First-principles data

TaMnRhPt [Pmmm, No. 47], 120-degree spiral spin configuration by PBEsol (remark: doubtful) → relative total energy (ferromagnetic start = 0) 64.67 meV per Mn atom
Nb<sub>2</sub>CrMn<sub>3</sub>Co<sub>6</sub> [C2/m, No. 12] by PET-OMat-S (machine-learned potential) → incompressibility 178 GPa
KLuTe<sub>2</sub> [P6<sub>3</sub>/mmc, No. 194] by r²SCAN → directional harmonic mean hole mass ⟨1/m<sub>h</sub>*⟩⁻¹ 0.387 m0, shear modulus (VRH average) 19.59 GPa, Hill Young's modulus E<sub>H</sub> 48.65 GPa, c<sub>11</sub> 60.96 GPa, c<sub>12</sub> 19.47 GPa
V<sub>3</sub>Fe<sub>2</sub>Pt [P3m1, No. 156], with the lattice vectors of Mn<sub>3</sub>Fe<sub>2</sub>Pt by HISS → density of electronic states g(E) within roughly 0.2 eV on either side of the Fermi level 0.646 states/eV per atom
Mn<sub>3</sub>Pt<sub>5</sub> [P2/m, No. 10], -0.5% (001) biaxial strain by PBEsol → distance from Mn to its farthest first-shell neighbor 2.783 angstrom, strain component in the direction normal to (001) 0.379 %
Ti4C2AsSe [P-6m2] by HSE06 → mean atomic volume 13.1 Å³ per atom
BiGa<sub>3</sub>N<sub>4</sub> [Pmm2, No. 25] by PBEsol+D3(BJ) → computed band gap E<sub>g</sub> 0.00 eV
Mn2SeTe [Pmmn], +3% biaxial strain in the (001) plane by HSE06 (remark: not the ground state) → magnetization M 2.50 Bohr magnetons per atom
Hf<sub>3</sub>VCo<sub>4</sub> [P4/mmm, No. 123] by PBEsol → c<sub>11</sub> 213.0 GPa, c<sub>12</sub> 128.4 GPa, c<sub>13</sub> 142.5 GPa, c<sub>33</sub> 219.3 GPa, c<sub>44</sub> 53.10 GPa, isotropic Poisson ratio (VRH) 0.365
Ca3ScAu4 [P4/mmm] by r²SCAN → cell parameter a 3.526 angstrom, unit cell dimension c 14.42 angstrom, theoretical density 8.827 g/cm³, average distance from each atom to its closest neighbor 3.032 angstrom, shortest bond length from Au to its first coordination sphere 2.910 angstrom, distance from Au to its farthest first-shell neighbor 3.201 angstrom
Ba<sub>2</sub>N<sub>6</sub>BrF [Pm, No. 6] by HSE06 → mean distance between the fluorine site and the 16 closest atoms 3.523 angstrom
VRu [Imma, No. 74] by PBEsol → incompressibility 271 GPa
YAlO3 [Pnma], +3% biaxial strain in the (100) plane, other dimensions held by DD-PBE0 → computed band gap E<sub>g</sub> 7.71 eV
Ag<sub>4</sub>CuCl<sub>5</sub> [R3m, No. 160], +2.4% (0001) biaxial strain by PET-MAD-S 1.6 (machine-learned potential) → E<sub>strain</sub> 2.019 meV atom⁻¹, mean biaxial stress (tension positive) 0.529 GPa
LaFeO<sub>3</sub> [R-3c, No. 167], UUDD spin arrangement by PBEsol → average distance from each atom to its closest neighbor 2.035 angstrom
HfSn2Se6 [R-3], -1% biaxial strain in the (0001) plane by HSE06+D3 → computed minimum direct energy gap 1.330 eV, E<sub>strain</sub> 2.243 meV atom⁻¹, mean biaxial stress (tension positive) -1.302 GPa
BaNbSb<sub>2</sub>O<sub>8</sub> [P-3m1, No. 164] by r²SCAN → heat of formation -2.00 eV atom⁻¹
Ni<sub>2</sub>Ag<sub>3</sub> [I4/mmm, No. 139] by HSE06 (remark: doubtful: the cell isn't fully relaxed) → mean atomic volume 15.5 Å³ per atom
VZrCN [P4mm, No. 99] by OFR2 → density of electronic states g(E) within roughly 0.2 eV on either side of the Fermi level 0.516 states/eV per atom
CoO [P6<sub>3</sub>mc, No. 186] by r²SCAN (remark: not the ground state) → maximum local spin moment 2.447 μB; vs measured: CoO (Fm-3m): ordered moment 3.8 μB (for Co, bulk)
C<sub>7</sub>H<sub>8</sub>N<sub>4</sub>Te [P2<sub>1</sub>, No. 4], at 3 GPa by SCAN → CBM effective mass 3.02 m0
Ta4InSnC2 [P-6m2] by HSE06 → mean atomic volume 15.5 Å³ per atom
Ti<sub>2</sub>GeN [P6<sub>3</sub>/mmc, No. 194] by MACE-MPA-0 (machine-learned potential) → mean atomic volume 12.8 Å³ per atom
Nb<sub>5</sub>Te<sub>2</sub> [I4/mmm, No. 139] by rVV10 → incompressibility 71 GPa
Hf<sub>2</sub>TeOH<sub>2</sub>Br<sub>2</sub> [Pm, No. 6] by HSE06+D3 → computed minimum direct energy gap 2.011 eV, median optical transition energy 6.574 eV
MoPt<sub>3</sub> [Pm-3m, No. 221], -1.5% (001) biaxial strain by PBEsol+DMFT → computed band gap E<sub>g</sub> 0.00 eV
Ba2IrO4 [I4/mmm], -1% biaxial strain in the (001) plane by HSE06 → density of electronic states g(E) within roughly 0.2 eV on either side of the Fermi level 0.384 states/eV per atom, E<sub>strain</sub> 3.190 meV atom⁻¹, mean biaxial stress (tension positive) -3.411 GPa
La<sub>2</sub>Cu<sub>4</sub>P<sub>3</sub> [I-4m2, No. 119] by MACE-MPA-0 (machine-learned potential) → lowest zone-center optical phonon frequency (negative if imaginary) 50.93 cm-1
TaFeAs [P-62m] by r²SCAN (remark: doubtful: it relaxed to a cell whose proportions differ from the given one's by over 8%) → transverse acoustic velocity v<sub>T</sub> in polycrystalline form 2.591 km/s, θ<sub>D</sub> from elastic constants 355.3 K
La<sub>2</sub>IrGe [P2<sub>1</sub>/m, No. 11] by PBEsol → mean atomic volume 24.8 Å³ per atom
RuCoNi<sub>2</sub>Si<sub>8</sub> [R-3m, No. 166] by LDA → density of electronic states g(E) within roughly 0.4 eV on either side of the Fermi level 0.275 states/eV per atom
2H-YCuO<sub>2</sub>, -1.2% (10-10) biaxial strain by HSE06 → computed minimum direct energy gap 4.059 eV, directional harmonic mean hole mass ⟨1/m<sub>h</sub>*⟩⁻¹ 2.635 m0